Computed values

r²SCAN gives the (100) facet of CdLiPSe4 (I-4, #82) (9.3 Å thin film) an ionization potential (IP) of 6.07 eV.

HSE predicts that a sheet of CaSb2F12 has an ionization potential (IP) of 12.50 eV.

mTASK gives the (100) facet of Sr2OPo (P4/nmm, #129) (9.6 Å thin film) an ionization potential (IP) of 3.36 eV.

GGA-PBEsol predicts that the (001) facet of Pb2UTeO8 (P2_1/c, #14) (11.9 Å thin film) has an ionization potential (IP) of 5.91 eV.

r²SCAN gives a (110) film of B4CO4 (~12 Å thick, indexed on the ordered crystal's axes, outermost O replaced by S) an ionization potential (IP) of 6.40 eV.

TASK gives a sheet of RhInBr6 (C2, #5) (1L) an ionization potential (IP) of 6.88 eV.

HSE12s gives the (100) facet of ordered CdS0.2Te0.8 (I-4m2, #119) (9.0 Å thin film) an ionization potential (IP) of 5.84 eV.

GGA-PBEsol gives the (110) facet of Ba2CdAsBi (Cmc2_1, #36) (4.6 Å thin film) an ionization potential (IP) of 2.91 eV.